Simulation summary

When substitutional Al on the B site (Al_B) in Sc₂Rh₅B₂Si (space group P4/mbm) (sublattice concentration 1/8) is calculated with r2SCAN, the electronic density of states near the Fermi level (within about 0.4 eV) is 0.263 states/eV per atom. When MoIr2Co (space group I4/mmm) is calculated with SevenNet-0 (machine-learned potential), the cell volume per atom is 13.9 Å³ per atom.